GaInPAs (space group Pm, monoclinic) was studied in DFT (PBEsol) (remark: without LO-TO splitting), where its highest optical phonon frequency at Γ equals 324 cm-1.

Within EAM (force field), Au4Ag (space group I4/mmm) (remark: without LO-TO splitting) is found to have a highest optical phonon frequency at Γ of 140 cm-1.